{"compound": "clean InP(110)", "system": "reaction TiCl4 → TiCl3* + Cl* (dissociative adsorption), A = 1.47 nm² per surface cell", "method": "transition-state theory on HSE06-D3(BJ)//r2SCAN+rVV10", "remark": "r2SCAN+rVV10 missed its lab check on barriers", "log10(k/s⁻¹) from the adsorbed state at 100 °C": 10.8, "log10(k/s⁻¹) from the adsorbed state at 200 °C": 11.2, "log10(k/s⁻¹) from the adsorbed state at 300 °C": 11.5, "log10(k/s⁻¹) from the adsorbed state at 400 °C": 11.7}
{"compound": "a-SiO2 slab with a surface OH concentration of 4.1 per nm²", "system": "reaction O-H* + O-BH2* → (O)2BH* + H2 (later ligand exchange; following O-H* + BH3 → O-BH2* + H2; the grafted B is bonded to one O and one OH of the surface), in-plane supercell area of 1.45 nm²", "method": "transition-state theory on rev-vdW-DF2//r2SCAN+rVV10", "remark": "r2SCAN+rVV10 missed its lab check on barriers; one patch of a glass that a learned potential made", "log_10 of the elementary rate constant k in s⁻¹ for passage over the barrier at T = 100 °C": 1.4, "log_10 of the elementary rate constant k in s⁻¹ for passage over the barrier at T = 200 °C": 3.8, "log_10 of the elementary rate constant k in s⁻¹ for passage over the barrier at T = 300 °C": 5.4, "log_10 of the elementary rate constant k in s⁻¹ for passage over the barrier at T = 400 °C": 6.5}